| crystal | symmetry | system | functional | remark | result | lab value |
|---|---|---|---|---|---|---|
| Na2HgS2 | I4/mmm | on the lattice of Na2HgSe2 | hybrid DFT (HSE06) | - | calculated E_g (direct) 2.702 eV | - |
| TaNbCN | #187 | - | WC | - | density of states within about 0.2 eV of the Fermi energy 0.499 states/eV per atom | - |
| CuInTe2 | #122 | - | DFT-LDA | - | heat of formation -0.23 eV/atom | formation enthalpy = -107.1 kJ/mol |
| Pb7S3Se4 | #160 | - | DFT (PBEsol) | - | arithmetic mean of the Voigt and Reuss shear moduli 31.26 GPa; Hill-averaged Young's modulus 79.11 GPa; elastic tensor component C11 96.05 GPa; elastic tensor component C12 28.98 GPa; elastic tensor component C13 43.88 GPa | - |
| ScSeH | #187 | - | PBE0 | - | lowest zone-center optical phonon frequency (negative if imaginary) 233.8 1/cm | - |
| Cd5Se4Te | #160 | - | PET-OMAD-S (machine-learned potential) | - | arithmetic mean of the Voigt and Reuss shear moduli 14.13 GPa; Hill-averaged Young's modulus 38.65 GPa; elastic tensor component C11 72.25 GPa; elastic tensor component C12 39.24 GPa; elastic tensor component C13 34.48 GPa; elastic tensor component C33 76.66 GPa | - |
| ZrTi2Pd3Zn6 | Imm2 | - | SevenNet-0 (machine-learned potential) | - | highest zone-center phonon frequency of the computed cell 201.0 1/cm | - |
| TiVMoSnS8 | P2/m | - | DFT-LDA | doubtful: it includes the strain energy of another functional's geometry | heat of formation -0.82 eV/atom | - |